First-principles data

According to r2SCAN+rVV10, LaBaPS [#129] has a formation energy of -2.08 eV/atom. At the r2SCAN+U level, CoF3 (cobalt fluoride) [#140] shows a formation energy of -2.11 eV/atom. Measurements on CoF3 (R-3c) find a formation enthalpy of -811.2 kJ/mol (298 K). At the r2SCAN level, Li2MnAgP2 (lithium manganese silver phosphide) [#132] shows a formation energy of -0.50 eV/atom. According to r2SCAN+rVV10, Sb4SeS5 [#1] has a formation energy of -0.27 eV/atom. According to r2SCAN+U, Fe2CaGeO6 [#5] has a formation energy of -2.15 eV/atom. At the r2SCAN level, Gd3SbO3 [#12] shows a formation energy of -3.03 eV/atom. According to r2SCAN+D4, HfMoO7Te [#1] has a formation energy of -2.31 eV/atom. According to r2SCAN, B4CN3 [#215] has a formation energy of -0.76 eV/atom.